Simulation summary

| Compound | Symmetry | Case | Functional | Volume [Å³ per atom] |
|---|---|---|---|---|
| ordered BaMgAl0.25Ga0.75 | I4mm | uniaxial strain ε = -0.75% along [110] | PET-OMat-S (machine-learned potential) | 31.3 |
| AuNi2La2 | Cmmm | biaxially strained by -2.4% in the (001) plane | PBEsol | 20.1 |